Formula & Space group & Case & Theory & Calculated band gap [eV] \\
\hline
Hf2SnS4Se2 & P-3m1 & under +5.4% shear between [0001] and [1-100] & HSE06+D3 & 1.22 \\
Mg2ZnS3 & Cc & - & HSE06 & 4.10 \\